Calculated properties

We ran DFT (PBEsol) on HfTiSnSiO8 (No. 119) (under an applied pressure of 4 GPa) and found that its volume per atom is 11.1 Å^3/atom.
When BaMnPAs (No. 139) (under an applied pressure of 1 GPa) is calculated with DFT (PBEsol), the volume per atom is 21.8 Å^3/atom.